[r²SCAN+rVV10] Br8OOs2 (space group C2/m, no. 12): average QTAIM atomic volume of Os = 14.3 Å³, average QTAIM atomic volume of O = 12.5 Å³, average QTAIM atomic volume of Br = 33.9 Å³
[r²SCAN+U] Br6CsPuRb2 (space group P21/c, no. 14): average QTAIM atomic volume of Cs = 40.0 Å³, average QTAIM atomic volume of Rb = 30.5 Å³, average QTAIM atomic volume of Pu = 21.6 Å³, average QTAIM atomic volume of Br = 45.7 Å³
[r²SCAN+rVV10] AlKP2Rb2 (space group Ibam, no. 72): average QTAIM atomic volume of Rb = 31.4 Å³, average QTAIM atomic volume of K = 21.1 Å³, average QTAIM atomic volume of Al = 7.1 Å³, average QTAIM atomic volume of P = 43.6 Å³
[DFT (r2SCAN)] MnPd3Ti8 (space group P4/mmm, no. 123): average QTAIM atomic volume of Ti = 13.0 Å³, average QTAIM atomic volume of Mn = 18.5 Å³, average QTAIM atomic volume of Pd = 21.7 Å³
[r²SCAN+rVV10] Br2I2Rb6Te (space group C2/m, no. 12): average QTAIM atomic volume of Rb = 31.0 Å³, average QTAIM atomic volume of Te = 70.2 Å³, average QTAIM atomic volume of I = 64.7 Å³, average QTAIM atomic volume of Br = 49.9 Å³
[r²SCAN+U] K2PtNp3O12 (space group R-3m): average QTAIM atomic volume of K = 24.8 Å³, average QTAIM atomic volume of Pt = 12.3 Å³, average QTAIM atomic volume of Np = 14.2 Å³, average QTAIM atomic volume of O = 16.4 Å³
[DFT (r2SCAN)] B4ScY (space group Immm, no. 71): average QTAIM atomic volume of Y = 12.7 Å³, average QTAIM atomic volume of Sc = 10.1 Å³, average QTAIM atomic volume of B = 11.0 Å³
[r²SCAN+rVV10] I4MgPb (space group C2/m, no. 12): average QTAIM atomic volume of Pb = 26.4 Å³, average QTAIM atomic volume of Mg = 6.8 Å³, average QTAIM atomic volume of I = 49.4 Å³
[r²SCAN+U] CoO12V5 (space group P1, no. 1): average QTAIM atomic volume of Co = 9.3 Å³, average QTAIM atomic volume of V = 7.8 Å³, average QTAIM atomic volume of O = 15.8 Å³
[DFT (r2SCAN)] PtIrO4 (space group Cmmm): average QTAIM atomic volume of Pt = 12.4 Å³, average QTAIM atomic volume of Ir = 12.1 Å³, average QTAIM atomic volume of O = 10.1 Å³
[DFT (r2SCAN)] K3AlF6 (space group Fm-3m): average QTAIM atomic volume of K = 19.5 Å³, average QTAIM atomic volume of Al = 3.0 Å³, average QTAIM atomic volume of F = 15.7 Å³
[r²SCAN+rVV10] ZnTiF6·6H2O (space group R-3): average QTAIM atomic volume of Zn = 8.6 Å³, average QTAIM atomic volume of Ti = 6.4 Å³, average QTAIM atomic volume of O = 18.2 Å³, average QTAIM atomic volume of H = 1.9 Å³, average QTAIM atomic volume of F = 15.9 Å³